Calculated properties

hcp Gd (P63/mmc); r²SCAN+rVV10; bulk modulus B: 39 GPa; vs experiment: bulk modulus = 37.9 GPa (hexagonal)
Lu2CoGa4Ge2 (I4/mmm); DFT (r2SCAN); bulk modulus B: 97 GPa
Ta2BeB (#11); DFT (r2SCAN); bulk modulus B: 247 GPa
BaMn2O4 (#11); DFT (r2SCAN); bulk modulus B: 98 GPa
Nd2Ga2Se (#166); DFT (r2SCAN); bulk modulus B: 73 GPa
Sc2Pt3Si2 (#55); DFT (r2SCAN); bulk modulus B: 179 GPa
Co2Mn3O8 (Pmn21); r²SCAN+U; bulk modulus B: 165 GPa
Bi10Se3 (R-3m); r²SCAN+rVV10; bulk modulus B: 37 GPa